First-principles data

Compound	Symmetry	Case	Method	Remark	Result
wurtzite GaN	P63mc	Cd on Ga's site next to Ge on Ga's site, in its lowest form at each charge	HSE06	not checked against measurements	lowest principal elastic dipole moment at charge 0 (positive sign: defect expands the lattice) 8.1 eV; P2 (q = 0), elastic dipole tensor eigenvalue with P1 ≤ P2 ≤ P3 (positive for expansion) 8.5 eV; P1 in the 0 charge state (elastic dipole principal values ordered P1 ≥ P2 ≥ P3, positive for dilatation of the crystal) 9.6 eV
SiH2(NEt2)2 adsorbed on bare rutile SnO2(110)	-	coverage 0.58 per nm², intact	r2SCAN+rVV10	not checked against measurements; depends on the slab's thickness; at best metastable, as a reacted form is lower in r2SCAN+rVV10	electronic adsorption energy ΔE_ads, exothermic negative -1.98 eV
amorphous In-Ga-Zn-O (In:Ga:Zn = 3:1:1)	-	O atom (bonded to 2 In and 1 Zn; to 2 In and 2 Zn without the defect; 3.00 Å from the defect) at an O vacancy holding one H (charge -1; as H on metal; the missing O was bonded to 2 In and 2 Zn; nearest metals Zn at 1.7 Å, In at 2.2 Å, Zn at 2.3 Å, In at 2.6 Å and Zn at 3.7 Å)	LAK on r2SCAN geometries	such values missed their lab check; a learned potential made the glass; it may ionize in a larger cell; metals trap two of the electrons, and in HSE06 such forms are almost never as stable as charge +1	¹⁷O QCC (C_Q) 4.05 MHz
β-Si3N4(0001) with 6.0 NH2 and 6.0 NH per nm²	-	band of the rock of NH2 bonded to Si (the higher in wavenumber of 2 such; 2 modes per cell) at the reacting site after the step N-H* + MoCl5 → N-MoCl4* + HCl, 1.5 nm² cell	r2SCAN+rVV10	other bonds also changed, which the equation doesn't show; the product may have lower forms	portion of the band attributable to the stated motion 79 %
amorphous oxide of Ga and Zn in the atomic ratio 1:2	-	O atom (bonded to 1 Ga and 3 Zn at 1.88 to 2.20 Å), no defects, quench #3	LAK on r2SCAN geometries	such values missed their lab check; a learned potential made the glass	¹⁷O QCC (C_Q) 2.72 MHz
NbC	Fm-3m	one Cl atom captured by the C monovacancy	r²SCAN	not checked against measurements; the small cell strains the interstitial, raising its energy	base-10 logarithm of the number of vacancies per host atom needed to bind half of the chlorine atoms at 100 °C -65.5; base-10 logarithm of the number of vacancies per host atom needed to bind half of the chlorine atoms at 400 °C -35.6; base-10 logarithm of the number of vacancies per host atom needed to bind half of the chlorine atoms at 800 °C -21.8
Si0.5Ge0.5(100)-(2×1), with one H on each dimer atom	-	those unreacted Si-H bonds that were held in place (3 per cell) around the step Si-H* + SiMe3(NMe2) → Si-SiMe3* + HNMe2, 1.2 nm² cell	finite-field PBEsol	not checked against measurements; one random arrangement of the alloy; the product may have lower forms; each bond is taken as a local mode	total IR intensity of their stretching modes after the reaction step (electric field normal to the surface) 30 km/mol
diffusion of silver in bulk copper	-	-	r²SCAN	this method missed its lab check	activation energy for diffusion (including any defect formation energy) 1.80 eV
4H-SiC	-	complex formed by a vanadium atom occupying a silicon lattice site and a magnesium atom occupying a silicon lattice site, 4H polytype, charge +1, spin 1, on the hexagonal site of Si and the quasi-cubic site of Si, about Cs symmetry, nucleus: V with 4 C at 1.82 to 1.97 Å, part of the defect, 3.82 Å from the atom with the most spin	PBEsol on HSE06 geometries	-	Voronoi atomic spin population ρ 0.003 electrons
sapphire (Al2O3)	-	hydrogen–silicon complex (H_i–Si_Al), total magnetic moment 1 μB for q = +1 and 0 μB for q = 0, metastable configuration at q = 0	HISS	one charge is never the lowest (negative U)	mass-weighted lattice relaxation ΔQ between the +1 and 0 charge states 2.64 amu^½ Å; peak atomic displacement for the +1/0 charge-state pair 0.30 Å
the transition state in the aqueous cleavage of the Ta-O bond of TaO(OH)2-OTaO(OH)2 (a cluster model of Ta2O5) by acid hydrolysis with H3O⁺	-	6 further explicit waters, etchant at 1 mol/L, hydrolysis; at this point: Ta-O breaks	B3LYP-D4/C-PCM	-	Ta–O_LG distance (LG: leaving group) 3.066 Å; magnitude of the imaginary vibrational frequency 130 cm-1
Ca-Zr co-doped wurtzite AlN with 16.7% Ca and 16.7% Zr on the cation sites	-	(0001) epitaxial film, biaxial strain of -1%, alloy modelled by one Al32Ca8Zr8N48 SQS, spatially uniform P reversal passing through hexagonal BN-like layers	r²SCAN	the same calculation in r2SCAN+rVV10 missed its lab check; real films switch at far lower fields	intrinsic Ec from the steepest slope of the path (forward) 31.0 MV/cm; intrinsic coercive field for backward switching, from the steepest slope of the energy path 33.4 MV/cm
adsorbed OH on the Si-terminated (110) surface of Mo3Si at a preadsorbed Si coverage of 17.7 atoms nm⁻²	-	A = 1.35 nm²	r2SCAN+rVV10//rev-vdW-DF2	the same calculation in rev-vdW-DF2 missed its lab check on clean surfaces; the search may have missed a lower arrangement of the layer	formation energy relative to H2O(g) and H2(g) -1.29 eV; shift in adsorption energy vs. the clean surface (positive if weaker) -0.46 eV
otherwise H-passivated (110) surface of Si	-	band of the rock of BH2 bonded to Ge (mixed with the bend of SiH bonded to Ge and two Si; one mode per cell) at the reacting site after the step BH3(g) → BH2* + H* (at two bonded surface atoms (bare Ge and bare Ge)), simulation cell of 1.3 nm²	r2SCAN+rVV10	the product may have lower forms	portion of the band attributable to the stated motion 72 %
bilayer of GaSe-type GaInSe2 (Se-In-Ga-Se from the bottom) on SnSe2 sliding from AbC AbbA to AbC BccB stacking	-	atomic planes listed from the bottom, A/B/C for anions, layers strained to share one in-plane unit cell	LDA	not checked against measurements; the LDA lacks long-range dispersion	interlayer binding energy (in AbC AbbA stacking) 11.40 meV/Å²
c-In2O3	-	tellurium atom occupying an oxygen lattice site (Te_O), M_tot = 0 μ_B at q = +4, M_tot = 1 μ_B at q = +3	DD-r2SCAN	it has rearranged away from the named sites; one charge is never the lowest (negative U); the host also self-traps holes; from an extrapolated curve; such barriers missed their lab check, and real ones can be far lower	ΔEb for h⁺ capture (Marcus), initial charge state +3 0.28 eV
aqueous cleavage of the B-O bond of B(OH)2-OPO(OH)2 (a cluster model of borophosphosilicate glass) by water (helped by H3PO4)	-	3 extra explicit H2O, [etchant] = 1 M, associative pathway	r2SCAN-D4/SMD//B3LYP-D4	this method missed its lab check; the change with temperature is unreliable	log10 of the Eyring rate constant per bond (s⁻¹) at 80 °C and 1 M etchant 7.9
the reaction CH2* → CH* + H* on Al-terminated D023-ZrAl3(110)	-	-	r2SCAN+rVV10//rev-vdW-DF2	the same calculation in rev-vdW-DF2 missed its lab check	activation energy (Ea) relative to the adsorbed reactant state 1.28 eV
Ta substituting for Sc at the Σ3 (112)[1-10] symmetric tilt grain boundary in L12 Al3Sc	-	one solute atom per 1.64 nm²	RPBE	not checked against measurements	solute segregation energy to the energetically preferred site from a substitutional site in bulk Al3Sc (negative if bound) -0.65 eV
luzonite-type Ga0.75Al0.25As	-	boron interstitial (B_i), ordered compound, μi set to the pure elements	rev-vdW-DF2 with HSE06 band edges	a lower state may be missing; not checked against measurements	midgap formation energy 3.90 eV; stable charge state q at midgap EF 1 e
H at an interstitial site in amorphous In-Hf oxide (In:Hf = 5:1 at. ratio)	-	model 3 (155 atoms/cell), Fermi level at EC, reservoir ½H2	DD-PBE0	a learned potential made the glass; the activation energy is too high, to judge by measurements on In-Ga-Zn oxides	formation plus migration energy for long-range diffusion, from the lowest-energy site, charge state +1 0.61 eV
3C-GaP	-	vacancy–sulfur complex (V_Ga–S_P), charge 0, spin 1, about C3v symmetry, nucleus: P with 4 Ga at 2.36 to 2.38 Å, 3.93 Å from the atom with the most spin, mean of 6 alike	PBEsol on HSE06 geometries	-	Voronoi atomic spin population ρ 0.043 electrons
bare low-quartz SiO2(0001) closed by Si-O-Si bridges	-	band of the symmetric C-H stretch of CH3 bonded to N (2 modes per cell) at the reacting site after the step SiMe3(NMe2) → SiMe3* + NMe2*, simulation cell of 1.4 nm²	rev-vdW-DF2	such values missed their lab check in r2SCAN+rVV10; the product may have lower forms	intensity-weighted average harmonic wavenumber 2894 cm-1
subsurface H_i below TiN(100)	-	H coverage 9.8 atoms/nm² (7 per cell), most weakly bound atom at its most stable site 2.15–4.3 Å below the surface, the rest staying adsorbed	rev-vdW-DF2	-	height of the hydrogen atom over the uppermost atoms of the pristine surface -3.17 Å; d_min(H–Ti) 1.77 Å; d_min(H–N) 1.93 Å; distance from H to its nearest H neighbor in the adlayer 4.62 Å; net charge on hydrogen (Bader partitioning) -0.31 e
V_O with added H near the a-Al2O3/a-SiO2 interface	-	1.2 Å deep in a-Al2O3, measured from interface 2	HSE06	one site in one model; this method missed its lab check	isotropic Al-27 hyperfine coupling constant of the atom with the largest spin density, charge state 0 1243.7 MHz
splitting of chemisorbed AlF2 into adsorbed AlF and a fluorine adatom on Al-terminated Ni2Al3(10-11)	-	-	rev-vdW-DF2	this method missed its lab check	activation energy (Ea) relative to the adsorbed reactant state 0.44 eV
BP (F-43m) with Te on 6.25% of the P sites (2.7×10²¹ cm⁻³)	-	periodic array of neutral dopants, at the undoped r2SCAN lattice, no spin-orbit coupling	LAK on r2SCAN geometries	not checked against measurements	computed intrinsic band gap of the host material 1.767 eV
amorphous-phase ZrF4	-	reaction Zr* + 4 F* + 2 HI(g) → Zr vacancy + ZrF2I2(g) + 2 HF(g) at a top Zr atom (originally bonded to 6 F), cell area 1.39 nm²	RPBE//r2SCAN+rVV10	r2SCAN+rVV10 missed its lab check on which materials etch; one site of one small amorphous model	overall ΔE per removed atom 2.05 eV
orthorhombic Hf0.5Zr0.5O2 sandwiched between W(001) electrodes	-	O atom (bonded to 2 Zr at 2.13 to 2.31 Å and 2 Hf at 2.17 to 2.30 Å; 3.5 Å from the defect's centre; 4.1 Å into the orthorhombic Hf0.5Zr0.5O2 from the electrode's outer plane that the polarization points away from) at interstitial H (1.5 Å into the orthorhombic Hf0.5Zr0.5O2 from the electrode's outer plane that the polarization points away from) in a stack	LAK ΔSCF on r2SCAN geometries	atoms' shifts narrowly missed their lab check; one small model of the interface	O 1s core-level shift relative to the same atom in the defect-free structure 0.03 eV
decomposition of surface-bound HCHO to surface-bound HCO and H on Ru(0001) with 5.9 coadsorbed Cl atoms per nm²	-	A = 1.02 nm²	harmonic transition-state theory on RPBE//rev-vdW-DF2	-	log10 kf(200 °C) in s⁻¹ 12.8; log10 kf(300 °C) in s⁻¹ 12.9; log10 kf(400 °C) in s⁻¹ 13.0; base-10 logarithm of the per-site reverse rate constant in s⁻¹ at 300 °C and unit coverages 7.3
Ti(0001) whose terrace holds 0.8 I atoms per nm²	-	etch step *Ti + *I → TiI(g) (the Ti is an adatom, and takes I from the terrace), cell area 1.19 nm²	rev-vdW-DF2//r2SCAN+rVV10	not checked against measurements; its electronic state is in doubt; r2SCAN+rVV10's magnetism here may be an artefact; the open-shell product is less sure	largest cumulative energy rise from any state to a later one on the reaction and desorption pathway 5.15 eV
N on C's site with added H near the interface of nitrided SiO2 on the polar faces of 4H-SiC	-	6.4 Å inside 4H-SiC at interface 1 with nitrided SiO2 (Si face, (0001))	TASK	one site in one model; shallow levels aren't counted; its depth differs with its charge	q(EF = E_VBM), 4H-SiC 2 e; stable charge state at the CBM of 4H-SiC 0.00 e